Calculated properties

Crystal & Case & Functional & Remark & Nearest-neighbor distance from the molecule's Al to inhibitor O [Å] & z(Al, precursor) − z(top heavy atom, undisturbed layer) [Å] & Q$_{Bader}$(adsorbate) [e] \\
\hline
amorphous Al$_2$O$_3$ surface bearing 7.2 OH groups per nm² & isopropoxodimethylaluminium adsorbed on a full inhibitor layer of acetic acid (bound by AcOH + OH* → C2H3O2* + H2O; 5.4 per nm²), less one molecule per cell,, 1.11 nm² of surface per supercell & r²SCAN+rVV10 & one patch of a glass that a learned potential made; the reference layer relaxed to a lower form; the slab has a lower form & 1.90 & -0.6 & 0.03 \\